DFT results

Q: What does r2SCAN+rVV10 give for a single Rh adatom on Rh(111) with Ta in a quarter of its top layer (remark: not checked against measurements; the program warned about an electronic state; the slab's magnetism may be an artefact; the added element's arrangement is assumed)?
A: The hopping barrier along the easiest diffusion direction is 0.594 eV.

Task: estimate the r2SCAN+rVV10 result for the reaction NH2* + H* → NH3(g) (recombinative desorption) at two neighbouring top atoms (Al-NH2 and Al-H) on otherwise H-covered AlN(0001) (H on three top atoms in four, 1.00 nm² cell) (remark: the surface rearranged as it relaxed; charges from the smooth valence density).
Answer: Bader atomic charge on the reacting H centre at the saddle point -0.24 e and Bader atomic charge on the reacting N centre at the saddle point -1.51 e

Q: What does r²SCAN give for a Zn atom (neighbours O at 1.92, 1.96, 1.99 and 2.10 Å; nearest metal Zn at 2.79 Å; 4.49 Å from the defect) at an O vacancy (charge +1; the missing O was bonded to 1 Ga and 3 Zn; nearest metals Ga at 1.5 Å, Zn at 1.9 Å, Zn at 2.2 Å, Zn at 2.3 Å and Zn at 3.4 Å) in amorphous Ga-Zn oxide (Ga:Zn = 1:5) (remark: not checked against measurements; a learned potential made the glass; the isotropic part lacks core polarization; this form is never the stable one in HSE06)?
A: The isotropic HFCC of ⁶⁷Zn is 8.1 MHz, the principal ⁶⁷Zn HFCC (smallest in magnitude) is 6.8 MHz, the intermediate-magnitude ⁶⁷Zn A-tensor principal component is 7.2 MHz and the largest-magnitude principal value of the ⁶⁷Zn hyperfine tensor is 10.3 MHz.

Task: estimate the optB86b-vdW result for a 4-layer stack of InSe in AbbA BccB CbbC BaaB stacking (site letters run upward through the stack, cations lowercase and anions uppercase) (remark: not checked against measurements).
Answer: ΔV (electrostatic potential averaged over atomic sites, layer 2 − layer 1, counted from the bottom) 8.5 mV, ΔV (electrostatic potential averaged over atomic sites, layer 3 − layer 2, counted from the bottom) 2.7 mV and ΔV (electrostatic potential averaged over atomic sites, layer 4 − layer 3, counted from the bottom) -26.6 mV

Task: estimate the PBEsol on rescaled r2SCAN geometries result for interstitial fluorine in titanium monosilicide (TiSi) in #62 (F₂ partial pressure of 1 bar, provided no compound precipitates) (remark: not checked against measurements).
Answer: log10 of the fluorine solubility (atoms per host atom) at 800 °C -2.8

Task: estimate the LAK ΔSCF on r2SCAN geometries result for an In atom (neighbours O at 2.06, 2.11, 2.27 and 2.46 Å; H at 1.70 Å; nearest metal Ga at 3.28 Å; 1.7 Å from the defect) at an O vacancy holding one H (charge -1; as H on metal; the missing O was bonded to 3 In and 1 Ga; nearest metals Ga at 1.6 Å, In at 2.2 Å, In at 2.4 Å, In at 2.5 Å and Ga at 3.4 Å) in amorphous indium gallium zinc oxide with an atomic ratio of In:Ga:Zn = 2:1:2 (remark: not checked against measurements; a learned potential made the glass; it may ionize in a larger cell; metals trap two of the electrons, and in HSE06 such forms are almost never as stable as charge +1; includes a lasting rearrangement of the glass; without the cell's charged background, about 0.2 eV higher per unit of positive charge).
Answer: ΔBE(In 3d) relative to the In mean in the defect-free film -0.30 eV

Q: What does transition-state theory on r2SCAN+rVV10 give for bis(ethylcyclopentadienyl)ruthenium adsorbed on a full inhibitor layer of butanethiol (bound by BuSH → C4H9S* + ½ H2; 6.1 per nm²) on clean (111) surface of copper (supercell area 1.48 nm², p_gas = 10 Pa) (remark: not checked against measurements; with estimated vibrations)?
A: The log10(equilibrium coverage) of the molecularly adsorbed species at 250 °C, as a fraction of sites and with reactions neglected is -10.9.

Task: estimate the binary-encounter-Bethe (BEB) theory on Hartree-Fock orbitals with an ωB97M-V threshold result for gaseous AsH(CF3) (name: hydrido(trifluoromethyl)arsenic) (remark: not checked against measurements).
Answer: total electron-impact ionization cross section at the peak 7.75 Å² and electron energy E_max at peak ionization cross section 94 eV

Q: What does r2SCAN with HSE06 band edges give for a tin atom occupying an yttrium lattice site in beta-yttrium trifluoride (remark: such peaks were too low in GaN; this method missed its lab check on levels)?
A: The peak emission energy E_em for hole capture at charge 0 (if radiative) is 3.14 eV.

Task: estimate the RPBE on r2SCAN geometries result for the recoil ejection of SiH from the surface of Si(110) with a monolayer of H in on-top sites (one per top-layer Si) (kick 50° from the outward normal at a random open azimuth to the group SiH as a whole, which has 3 Si-Si bonds to the surface and whose Si lies 1.22 Å below the highest atom, 1.25 nm² cell at 0 K) (remark: the same calculation in r2SCAN missed its lab check on differences between elements' cohesive energies).
Answer: E_removal (neutral SiH to infinite separation, unrelaxed) 6.56 eV

Task: estimate the a mean-field microkinetic model on optB88-vdW//rev-vdW-DF2 (worse than guessing on published processes) result for thermal ALD of RuAl on Al-terminated RuAl(100) from RuCp2, then Al(CH3CH(CH2)CH3)3 (doses: 10 Pa for 2 s then 100 Pa for 10 s, with 5 s purges) (remark: this model missed its lab check; the model has no sink for the precursor's carbon, so any that stays limits growth; the cycles deposit an excess of the co-reactant's metal, off the film's composition; the co-reactant alone keeps depositing its own metal).
Answer: net Al GPC at 300 °C 400000 atoms/nm², net Ru GPC at 300 °C 0.16 atoms/nm², net Al GPC at 400 °C 7.2e+06 atoms/nm² and net Ru GPC at 400 °C 0.40 atoms/nm²

Task: estimate the HSE06-D3//r2SCAN+rVV10 result for AlMe3 adsorbed on GaN(10-10), with one F on each top Ga and one H on each top N (molecularly adsorbed at 1.01 per nm²) (remark: not checked against measurements; at best metastable, as a reacted form is lower in r2SCAN+rVV10).
Answer: energy of adsorption from one-half of an isolated hexamethyldialuminum molecule -0.61 eV

Task: estimate the ωB97X-D3(BJ) result for gaseous SnH2(OMe)2⁻ (doublet, anion of: dihydridodimethoxotin).
Answer: stockholder (Hirshfeld) charge on Sn 0.22 e, Hirshfeld atomic charge of each terminal H bound to the Sn centre -0.14 e, Hirshfeld charge on each methoxy ligand -0.47 e, Hirshfeld atomic spin population of tin 0.61, minimum Hirshfeld spin population ρ_s among H atoms bonded only to the central Sn 0.03 and highest net Hirshfeld spin carried by any one H atom bonded only to the central Sn 0.04

Task: estimate the CCSD(T)//PBE0-D3(BJ) result for the gas-phase reaction Al(CH3CH(CH3)O)I2 → Al(CH3CHO)I2 + CH3 (remark: not checked against measurements).
Answer: enthalpy change for the reaction at 298 K 368.8 kJ mol⁻¹

Task: estimate the r2SCAN on r2SCAN+rVV10 geometries result for Li_Al at the 180° (112̄0) domain wall in wurtzite AlN (armchair inversion domain boundary, charge state -2, one defect per 107 Å² of wall area) (remark: not checked against measurements; uncorrected for its images' field, which can attract the wall).
Answer: binding energy of the defect to the domain wall, positive for attraction 0.112 eV and absolute difference in defect energy between the two domains 0.000 eV

Q: What does ωB97M-V//ωB97X-D3(BJ) give for the gas-phase oxidative addition RhCp + CH4 → RhH(CH3)Cp (remark: this method missed its lab check on activation energies; DFT didn't confirm the whole path; part of the path wasn't followed, so the barrier may be higher)?
A: The H(TS) − H(separated reactants) at 298 K for triplet step 2 of 2 is 34.3 kJ mol⁻¹.

Task: estimate the r²SCAN result for the tin–vacancy complex (Sn_In–v_O) in IGZO (InGaZnO₄) in #10 (cation-ordered, In site with 6 O neighbours (mean 2.19 Å) and O site with 3 In + 1 Zn neighbours (mean 2.12 Å), moment 1 μB in charge state +2 and 0 μB in charge state +1) (remark: one charge is never the lowest (negative U); the pair isn't bound at some charges; this method missed its lab check).
Answer: charge-state transition level (2+/+) referenced to the VBM 1.00 eV and charge-state transition level (2+/+) under the CBM 0.79 eV

Q: What does RPBE give for HCl adsorbed on bare β-Mo2N(001) (coverage 0.69 per nm², intact) (remark: the same calculation in r2SCAN+rVV10 missed its lab check; the surface is metastable, as it has a lower form; at best metastable, as a reacted form is lower in r2SCAN+rVV10)?
A: The adsorption energy, negative when adsorption is favourable is -0.05 eV.

Q: What does r2SCAN+rVV10 give for a free-standing (101) film of 5 cation layers cut from non-polar orthorhombic (Pbcn) Hf0.5Zr0.5O2 (indexed on a 4.9 × 5.7 × 5.2 Å cell, Hf and Zr in alternate planes, bare) (remark: not checked against measurements; it may have no barrier to the lower form; only metastable)?
A: The surface stress along the 5.69 Å cell edge (tensile positive) is 2.40 N/m, the surface stress τ transverse to the 5.69 Å unit-cell edge (τ > 0 tensile) is 5.95 N/m and the magnitude of the shear component of the surface stress along the 5.69 Å axis is 1.03 N/m.

Task: estimate the r²SCAN result for N-decorated O vacancy near the interface of amorphous Al₂O₃ on amorphous InGaZnO₄ (within non-crystalline Al₂O₃, 2.0 Å from interface no. 2) (remark: one site in one model; its depth differs with its charge; not checked against measurements).
Answer: binding energy with respect to atomic N (positive = exothermic binding), q = +1 → +1 4.54 eV

Task: estimate the harmonic transition-state theory on optB88-vdW//rev-vdW-DF2 result for the reaction PO* → O* + P* on Mo(321) (remark: the same calculation in rev-vdW-DF2 missed its lab check on barriers).
Answer: log10 of the forward rate constant in s⁻¹ at 200 °C 12.8, log10 of the forward rate constant in s⁻¹ at 300 °C 12.8, log10 of the forward rate constant in s⁻¹ at 400 °C 12.8 and 300 °C reverse rate constant per site at unit coverages, log10(k/s⁻¹) 0.2

Task: estimate the HSE06 on r2SCAN geometries result for an O atom (bonded to 4 Zn; 3.30 Å from the defect) at an O vacancy holding one H (charge +1; as H on metal; the missing O was bonded to 2 Ga and 1 Zn; nearest metals Ga at 1.7 Å, Zn at 2.9 Å, Ga at 3.0 Å, Zn at 3.4 Å and Zn at 3.4 Å) in amorphous oxide of Ga and Zn in the atomic ratio 1:2 (remark: such values missed their lab check; a learned potential made the glass).
Answer: ¹⁷O C_Q -2.05 MHz

Q: What does DD-PBE0 + transition-state theory with r2SCAN prefactors give for interstitial H in amorphous In-Ga-Zn oxide (In:Ga:Zn = 5:1:3) (168-atom sample no. 5) (remark: a learned potential made the glass; the activation energy is too high, to judge by measurements)?
A: The E_a(D) of the defect (q = +1, 100–400 °C) is 1.69 eV and the Arrhenius pre-exponential of the diffusivity as log10(D_0 in cm²/s), q = +1, T = 100–400 °C is 0.2.

Task: estimate the harmonic transition-state theory on r2SCAN+rVV10//rev-vdW-DF2 result for the reaction iPr-amd* → CH3CH(CH3)NC(CH3)NC(CH3)CH3* + H* on Ni-terminated δ-Ni2Si(100) (axes b < a < c) (iPr-amd: N,N'-diisopropylacetamidinate) (remark: the same calculation in rev-vdW-DF2 missed its lab check on barriers).
Answer: log10 of the forward rate constant in s⁻¹ at 200 °C 6.1, log10 of the forward rate constant in s⁻¹ at 300 °C 7.4, log10 of the forward rate constant in s⁻¹ at 400 °C 8.3 and 300 °C reverse rate constant per site at unit coverages, log10(k/s⁻¹) 6.5

Q: What does HSE06 give for an arsenic atom occupying a lead lattice site in PZT 50/50 (Pb₂ZrTiO₆) in #160 (substitutional site 3a, coordination number 9 with O ligands, mean bond length at the site 2.77 Å) (remark: this charge state isn't settled)?
A: The nearest-neighbour As–O distance, charge state +3 is 1.75 Å, the off-centre displacement of the As atom at charge +3 is 1.92 Å, the nearest-neighbour As–O distance, charge state +1 is 1.81 Å, the off-centre displacement of the As atom at charge +1 is 0.64 Å, the nearest-neighbour As–O distance, charge state 0 is 1.79 Å and the off-centre displacement of the As atom at charge 0 is 0.66 Å.

Task: estimate the ωB97M-V//ωB97X-D3(BJ) result for gaseous Ga(NMe2) (name: (dimethylamido)gallium).
Answer: N 2p character of the vertically ionized orbital 70 %, H 1s character of the vertically ionized orbital 18 %, Ga 4p character of the vertically ionized orbital 8 % and rms radius of the orbital vacated by ionization without geometry relaxation 1.5 Å

Q: What does PBEsol + Boltzmann transport with a constant mean free path give for PdNiAs in #189 (at the r2SCAN equilibrium geometry) (remark: the same calculation in r2SCAN missed its lab check)?
A: The normal Hall coefficient at 295 K (low field along a, negative for n-type conduction) is 0.824 ×10⁻¹⁰ m³/C, the low-field ordinary R_H (295 K, H ∥ c) is 0.070 ×10⁻¹⁰ m³/C and the orientationally averaged weak-field ordinary Hall coefficient at 295 K is 0.573 ×10⁻¹⁰ m³/C.

Task: estimate the LDA on r2SCAN+rVV10 geometries result for a free-standing (01-11) film of 6 cation layers cut from hexagonal (P-3m1) La2O3 (indexed on a 3.9 × 3.9 × 6.1 Å cell, 2×1 cell, with 5 H2O taken up on each face per 55 Å² cell) (remark: the same calculation in r2SCAN+rVV10 missed its lab check).
Answer: surface energy σ (mean of both faces, relative to the crystal and free H2O at 0 K) -1.2 J m⁻² and E_ads per H₂O on the clean slab (negative if exothermic) -1.408 eV

Q: What does vdW-DF2 give for 2,2,6,6-tetramethyl-3,5-heptanedione (enol) adsorbed on bare Co(0001) (coverage 0.68 per nm², intact) (remark: the same calculation in r2SCAN+rVV10 missed its lab check)?
A: The adsorption energy, negative when adsorption is favourable is -0.11 eV.

Q: What does r²SCAN give for a Ga₂S₃ monolayer (α-In₂Se₃ prototype) (at +2% biaxial strain, in a form with sixfold metals and the middle anion moved along a lattice vector, on the polar form's lattice) (remark: not checked against measurements)?
A: The energy relative to the polar phase is 32.25 meV per 5-atom cell.

Q: What does r²SCAN give for a free-standing 1.28 nm diameter [010] nanowire of NiSi in Pnma (36 atoms per repeat, as Ni18Si18) (remark: not checked against measurements)?
A: The formation energy per atom relative to the parent bulk crystal at 0 K is 0.513 eV atom⁻¹ and the excess energy normalized by the nominal surface area at 0 K is 2.21 J m⁻².

Q: What does transition-state theory on PBEsol give for a single Mo adatom on Ru(0001) with Zn in a quarter of its top layer (remark: not checked against measurements; the added element's arrangement is assumed)?
A: The per-path rate constant for hopping in the lowest-barrier direction at 25 °C is 3.5e-16 s⁻¹, the per-path rate constant for hopping in the lowest-barrier direction at 100 °C is 1.5e-10 s⁻¹, the per-path rate constant for hopping in the lowest-barrier direction at 250 °C is 0.00038 s⁻¹ and the per-path rate constant for hopping in the lowest-barrier direction at 400 °C is 1.4 s⁻¹.